NiAuCu2In8 (space group I4/mmm) | PET-OMat-S (machine-learned potential) | cell volume per atom: 22 Å³ per atom
AlB4N5 (space group I-4), -1.5% uniaxial strain along [001] | HSE06 | mean lateral strain ε_lat: 0.381 %
KCdFBrCl (space group Cm) | PET-MAD-S 1.6 (machine-learned potential) | formation energy: -2.0 eV atom⁻¹
Mn4Ga2GeC (space group P-3m1) | SevenNet-l3i5 (machine-learned potential) | formation energy: -0.1 eV atom⁻¹